δ-HfN, P = 6 GPa; PBE; near-Fermi-level density of states (DOS, window half-width ≈ 0.2 eV): 0.298 states/eV per atom; Fermi velocity averaged over the Fermi surface: 11.13 10⁵ m/s
AlCu$_{2}$Hf (Fm$\bar{3}$m, #225), at the lattice parameters of TiCu$_{2}$Al; PBEsol; computed energy gap: 0.00 eV